compound; system; method; remark; quadrupole coupling C_Q of ¹⁷O [MHz]; field-gradient asymmetry η
InGaZnO4 (amorphous, low density, 5.24 g/cm³); "O atom (bonded to 1 In, 1 Ga and 2 Zn; 3.50 Å from the defect) at interstitial H (charge -1; as H on metal; nearest metals In at 1.8 Å, In at 2.9 Å, Zn at 3.3 Å, In at 3.4 Å and Zn at 3.5 Å)"; r²SCAN; "such values missed their lab check; a learned potential made the glass; usually not the lowest form at this charge"; 1.57; 0.56